DFT results

HSE06 predicts that a barium dopant on a hafnium site next to an oxygen vacancy in m-HfO<sub>2</sub> (O site surrounded by 3 Hf atoms averaging 2.08 Å away, m<sub>tot</sub>(q = 0) = 0 μB, m<sub>tot</sub>(q = -1) = 1 μB) (remark: such energies were too low in their lab check) has a vertical photoionization energy (electron release from charge -1) of 2.33 eV. HISS gives S on O's site in HfZrO4 (Pc) (on the O site with 2 Hf + 1 Zr neighbours at a mean 2.11 Å, net spin 1 μB at charge +3 and 0 μB at charge +2, in a metastable form at charge +2) (remark: one charge is never the lowest (negative U); the host also self-traps holes; such values missed their lab check) a vertical photoionization energy (hole release from charge +3) of 3.13 eV.